Ca2Bi2Se5 (space group P-3m1) / vdW-DF-cx / calculated Eg: 0.74 eV
NiAs-type rhodium monotelluride / r2SCAN+rVV10 / calculated Eg: 0.00 eV